Computed values

| formula | symmetry | system | functional | result | lab value |
|---|---|---|---|---|---|
| orthorhombic InS | - | - | r2SCAN+rVV10 | density 5.15 g/cm³; energy above competing phases -35 meV/atom; cohesive energy 3.57 eV/atom | density 5.2 g/cm³ (orthorhombic, 298 K) |
| cubic ScPd6Al | Fm-3m | - | DFT-r2SCAN | density 9.78 g/cm³; cohesive energy 4.75 eV/atom; states at Fermi level 0.61 per eV per atom | - |
| monoclinic NiWO4 | - | - | r2SCAN+U | density 7.91 g/cm³; energy above competing phases -62 meV/atom | - |
| tetragonal Sr(OH)F | P-421m | - | r2SCAN+rVV10 | density 4.04 g/cm³; cohesive energy 4.86 eV/atom | - |
| monoclinic KCuFe2Se4 | P2 | - | DFT-r2SCAN | density 4.11 g/cm³; energy above competing phases 5 meV/atom; cohesive energy 3.68 eV/atom | - |
| hexagonal Na4Rh9Tl2Pb5 | P6/mmm | spin-paired calculation | DFT-r2SCAN | density 10.74 g/cm³; cohesive energy 3.63 eV/atom; states at Fermi level 0.63 per eV per atom | - |
| PtInI7 | P-1 | - | r2SCAN+rVV10 | density 5.63 g/cm³; energy above competing phases 52 meV/atom; cohesive energy 2.42 eV/atom | - |
| orthorhombic Rb2PtAs2 | Pnma | - | DFT-r2SCAN | density 4.95 g/cm³; energy above competing phases 11 meV/atom; cohesive energy 3.19 eV/atom | - |
| tetragonal Cs2Tl2Bi | I4/m | - | DFT-PBE | density 5.56 g/cm³; energy above competing phases -9 meV/atom; cohesive energy 1.86 eV/atom | - |
| Th(SeO3)2 | C2/c | - | DFT-r2SCAN | density 5.54 g/cm³; energy above competing phases 17 meV/atom; cohesive energy 5.07 eV/atom | - |
| hexagonal LuPtSn | P-62m | - | DFT-r2SCAN | density 13.01 g/cm³; cohesive energy 5.55 eV/atom; states at Fermi level 0.29 per eV per atom | - |
| triclinic Li2CrO3 | P-1 | - | r2SCAN+U | density 3.26 g/cm³ | - |
| Cr2OSe2 | I4/mmm | - | r2SCAN+rVV10 | density 5.20 g/cm³; energy above competing phases 117 meV/atom; cohesive energy 4.42 eV/atom | - |
| Li2MnSe2 | Ibam | - | r2SCAN+rVV10 | density 3.87 g/cm³; energy above competing phases 58 meV/atom; cohesive energy 3.59 eV/atom | - |
| orthorhombic Bi3Sb | Pmc21 | - | DFT-r2SCAN | density 8.67 g/cm³; energy above competing phases 18 meV/atom; cohesive energy 2.34 eV/atom; states at Fermi level 0.06 per eV per atom | - |
| tetragonal Na2LaAuO3 | P4/mmm | - | DFT-r2SCAN | density 6.53 g/cm³; energy above competing phases 15 meV/atom; cohesive energy 4.61 eV/atom | - |
| orthorhombic CaNi3O6 | Cmcm | - | r2SCAN+rVV10 | density 4.61 g/cm³; energy above competing phases -5 meV/atom; cohesive energy 4.95 eV/atom | - |
| orthorhombic GaOCl | Pca21 | - | r2SCAN+rVV10 | density 3.44 g/cm³; energy above competing phases 0 meV/atom; cohesive energy 4.20 eV/atom | - |
| MnRu4Si3 | P4/mmm | - | DFT-PBE | density 8.82 g/cm³; energy above competing phases 27 meV/atom; cohesive energy 6.09 eV/atom; states at Fermi level 0.42 per eV per atom | - |
| Lu2Mo2Ni15 | R-3m | - | DFT-r2SCAN | density 9.96 g/cm³; energy above competing phases 35 meV/atom; cohesive energy 4.90 eV/atom; states at Fermi level 0.91 per eV per atom | - |
| orthorhombic Co2RuO4 | Imma | - | DFT-r2SCAN | density 6.71 g/cm³; energy above competing phases 87 meV/atom; cohesive energy 5.04 eV/atom; states at Fermi level 0.39 per eV per atom | - |
| monoclinic FeNiSi2 | P21 | spin-paired calculation | DFT-r2SCAN | density 6.59 g/cm³; cohesive energy 5.05 eV/atom; states at Fermi level 0.057 per eV per atom | - |
| triclinic CuMo2O7 | P-1 | - | DFT-r2SCAN | density 5.01 g/cm³; energy above competing phases 56 meV/atom; cohesive energy 5.27 eV/atom | - |
| tetragonal SrMg2Si2 | I4/mmm | - | DFT-r2SCAN | density 2.83 g/cm³; energy above competing phases -5 meV/atom; cohesive energy 3.29 eV/atom; states at Fermi level 0.22 per eV per atom | - |